| compound | space group | method | shear modulus (Hill average) [GPa] | Young's modulus (Hill average) [GPa] | elastic constant C11 [GPa] | elastic constant C12 [GPa] | elastic constant C13 [GPa] | elastic constant C33 [GPa] | experiment |
|---|---|---|---|---|---|---|---|---|---|
| WZ InP | - | GFN1-xTB (tight binding) | 25.42 | 67.80 | 103.3 | 52.23 | 43.31 | 127.0 | InP (F-43m): shear modulus 34 GPa, Young's modulus 89 GPa |
| CdYRbN2 | P-4m2, no. 115 | PET-MAD-S 1.6 (machine-learned potential) | 20.99 | 53.90 | 99.16 | 51.39 | 11.04 | 58.16 | - |